Computed values

Within DFT (PBEsol), MgScTa [P3m1] is found to have an electron-phonon resistivity at 300 K of 63.3 micro-ohm cm.

TiTa2Mo [Fm-3m] (at the lattice parameters of TiV2Mo) was studied in r2SCAN meta-GGA, where its electron-phonon resistivity at 300 K equals 13.0 micro-ohm cm.

Within DFT (PBEsol), hafnium monosilicide (HfSi) [Cmcm] (at the lattice parameters of TiSi) is found to have an electron-phonon resistivity at 300 K of 7.0 micro-ohm cm.

Zr4Au [I4/mmm] was studied in r2SCAN meta-GGA, where its electron-phonon resistivity at 300 K equals 71.1 micro-ohm cm.

Within DFT (PBEsol), ZrNiSi [Imma] is found to have an electron-phonon resistivity at 300 K of 45.2 micro-ohm cm.

BaAuSn3 [I4mm] was studied in r2SCAN meta-GGA, where its electron-phonon resistivity at 300 K equals 20.1 micro-ohm cm.

La3LuS4 [Cmmm] was studied in r2SCAN meta-GGA, where its electron-phonon resistivity at 300 K equals 27.5 micro-ohm cm.

SrPt6B2 [P6/mmm] was studied in DFT (PBEsol), where its electron-phonon resistivity at 300 K equals 8.0 micro-ohm cm.

Zn2MgAl2 [I4/mmm] was studied in DFT (PBEsol), where its electron-phonon resistivity at 300 K equals 8.4 micro-ohm cm.

Lu2CuAl3 [P3m1] (on the lattice of Y2CuAl3) was studied in DFT (PBEsol), where its electron-phonon resistivity at 300 K equals 28.3 micro-ohm cm.

Ti5InAl4 [P4/mmm] was studied in r2SCAN meta-GGA, where its electron-phonon resistivity at 300 K equals 20.0 micro-ohm cm.

MoSi [P213] was studied in r2SCAN meta-GGA (remark: doubtful), where its electron-phonon resistivity at 300 K equals 96.5 micro-ohm cm.

Within DFT (PBEsol), Ta4SnC2P [P-6m2] is found to have an electron-phonon resistivity at 300 K of 21.5 micro-ohm cm.

RuPdZnGa [F-43m] was studied in DFT (PBEsol), where its electron-phonon resistivity at 300 K equals 4.5 micro-ohm cm.

HfPdGe [P-6m2] was studied in DFT (PBEsol), where its electron-phonon resistivity at 300 K equals 25.2 micro-ohm cm.

Mg3Ca [Fm-3m] (at the lattice parameters of Mg3La) was studied in r2SCAN meta-GGA, where its electron-phonon resistivity at 300 K equals 12.7 micro-ohm cm.

YZrSb [P4/nmm] was studied in DFT (PBEsol), where its electron-phonon resistivity at 300 K equals 40.9 micro-ohm cm.

Within DFT (PBEsol), PdAlO2 [P63/mmc] (at the lattice parameters of PdGaO2) is found to have an electron-phonon resistivity at 300 K of 5.3 micro-ohm cm.

MgPd2Zn [Cmmm] was studied in r2SCAN meta-GGA, where its electron-phonon resistivity at 300 K equals 4.7 micro-ohm cm.

Mg3ZrRh4 [P4/mmm] was studied in r2SCAN meta-GGA, where its electron-phonon resistivity at 300 K equals 6.4 micro-ohm cm.

Within r2SCAN meta-GGA, V2W [I4/mmm] is found to have an electron-phonon resistivity at 300 K of 15.9 micro-ohm cm.

Within DFT (PBEsol), SrCa [R-3m] (at the lattice parameters of BaCa) is found to have an electron-phonon resistivity at 300 K of 22.9 micro-ohm cm.

TaRu2Co [P4/mmm] was studied in DFT (PBEsol), where its electron-phonon resistivity at 300 K equals 12.2 micro-ohm cm.

Mo3N2 [R-3c] was studied in r2SCAN meta-GGA, where its electron-phonon resistivity at 300 K equals 47.7 micro-ohm cm.